DFT results

Within rMS-RPBEl, the gold germanide Au<sub>3</sub>Ge (Pmmn, #59) is found to have a formation energy of 0.02 eV/atom.

BaHg2BiSb (P21/m) was studied in PBEsol, where its formation energy equals -0.44 eV/atom.